DFT results

formula & symmetry & functional & bulk modulus B [GPa] & measured \\
\hline
Si$_4$GeC$_3$ & P$\bar{4}$3m & PET-OMAD-S (machine-learned potential) & 159 & - \\
fluorite CdF2 & Fm-3m & GGA-PBEsol & 110 & bulk modulus = 105.4 GPa (adiabatic) \\
HfZr$_3$C$_4$ & Pm$\bar{3}$m & PET-OMAD-S (machine-learned potential) & 226 & - \\
TlSbTe$_2$ & R$\bar{3}$m & GGA-PBEsol & 37 & - \\